First-principles data

## clean monoclinic HfO₂(1̄11) surface, surface Hf atom (bonded to 6 O, and to Cl of the adsorbate; 0.9 Å below the adsorbate-free surface's top heavy atom) beside the adsorbed product of the step SiMe3Cl → SiMe3* + Cl*, coverage 0.76 per nm²
r²SCAN+rVV10 results
remark: the product may have lower forms
d_min(Hf–O): 2.09 angstrom
longest Hf–O bond length: 2.34 angstrom
length of the Hf-Cl bond to the adsorbed species: 2.44 angstrom